DFT results

formula & system & method & remark & result \\
\hline
one magnesium atom on an unsupported 1T-phase PtSe$_{2}$ monolayer with one selenium vacancy on the upper side & TS for passing through the sheet & r2SCAN+rVV10 & - & distortion energy of the sheet 4.63 eV \\
tungsten (110) surface (bcc) with one chemisorbed or physisorbed fluorine atom per cell & 114 Å² surface supercell & LAK + Boltzmann transport & the same calculation in r2SCAN missed its lab check & drift-momentum loss fraction 1 − p on electron scattering (specular = 0) 0.260; surface-scattering contribution to the resistivity–thickness product per surface, thick-film limit, averaged over current directions 4.24 μΩ cm nm; surface-scattering contribution to the resistivity–thickness product per surface, thick-film limit, current along [001] 5.78 μΩ cm nm; surface-scattering contribution to the resistivity–thickness product per surface, thick-film limit, current along [1-10] 2.68 μΩ cm nm; diffuse scattering cross-section per defect, σ$_{diff}$ 26.3 Å²; Δ(ρd) at 1 defect/nm², relative to the clean surface 4.29 μΩ cm nm \\